Calculated properties

hydrogenated amorphous silicon carbonitride (SiCN:H) with 39% H (modelled as Si36N22C28H54), reaction Si-N + HBr → Si-Br + H-N of one molecule with one Si-N bond, at one 1.76 Å bond picked for a low transition state, with the attacked Si bonded to 1 H, 1 N and 2 C, and the leaving N to 3 Si at angles of 112° and 128° to the bond / r²SCAN+rVV10 (remark: the glass is a bond-switching model; the molecule is no longer intact at the start) / zero-point energy correction to the pre-reaction complex energy (relative to the free gas and the empty glass) 0.14 eV
a-SiO2 with OH:Si = 1:6 (Si36O75H6 cell), one Kr atom, single-cell bottleneck in a ring containing 7 silicon and 7 oxygen atoms, center-to-nearest-atom distance 2.16 Å in the pristine glass, closest approach 2.75 Å between Kr and O / transition-state theory on r²SCAN+rVV10 (remark: not checked against measurements; the glass is a bond-switching model; uncertain by an order of magnitude or more; a real film may be far more permeable) / log₁₀[P/(mol m⁻¹ s⁻¹ Pa⁻¹)] (that cell, dilute gas, 200 °C) -28.8 / log₁₀[P/(mol m⁻¹ s⁻¹ Pa⁻¹)] (that cell, dilute gas, 400 °C) -24.5